{"formula": "Q³ α-cristobalite SiO2(101) surface (4.9 SiOH nm⁻²)", "case": "band of the Si-O stretch of OH bonded to Si (mixed with the motion of the slab's own bonds; the higher in wavenumber of 2 such; one mode per cell) at the reacting site before the step Al-O-H* + HfCl4 → Al-O-HfCl3* + HCl (earlier: AlMe3 monomer binds at O-H and loses Me as CH4, then H2O replaces the grafted group's Me with OH, releasing CH4 (twice)), A_cell = 1.6 nm²", "xc": "GGA-PBEsol", "bond length averaged over the stretching bonds [Å]": 1.623}